Simulation summary

| Crystal | Case | Functional | Remark | Result |
|---|---|---|---|---|
| porous OSG (SiCOH) with CH3/Si = 2/3 (Si27C18O45H54 cell) | reaction Si-CH3 + NH3 → Si-NH2 + CH4 of one molecule with one Si-CH3 bond, 1.84 Å bond selected for a low-energy activated complex, first shell of 3 O and 1 C for the attacked Si, 3 H and 1 Si for the leaving C, Si–C–neighbor angles 109°, 112°, 112° | r²SCAN+rVV10 | barely checked against measurements; the glass is a bond-switching model; probably about 0.2 eV too low, to judge by coupled cluster on molecules | E(TS) − E(free molecule) − E(empty glass) 1.94 eV; energy barrier relative to the most stable pre-reaction complex at the bond 2.23 eV |
| amorphous In-Ga-Zn oxide (In:Ga:Zn = 1:3:2) | O atom (bonded to 1 Ga and 2 Zn; 3.24 Å from the defect) at interstitial H (charge -1; as a hydroxyl; nearest metals Ga at 2.4 Å, In at 2.7 Å, In at 2.8 Å, Ga at 3.1 Å and Zn at 3.4 Å) | r2SCAN | such values missed their lab check; a learned potential made the glass; metals trap two of the electrons, and in HSE06 such forms are almost never as stable as charge +1 | ¹⁷O quadrupolar coupling constant C_Q 4.81 MHz; asymmetry parameter of the nuclear quadrupole interaction 0.64 |